Calculated properties

Crystal; Space group; Functional; Result
RbSc2Br6; C2/m; r2SCAN+rVV10; V/N 34.5 A^3/atom
Na2PaNpN4; P2/m; HSE06; computed smallest direct band-gap energy E_g,dir 2.52 eV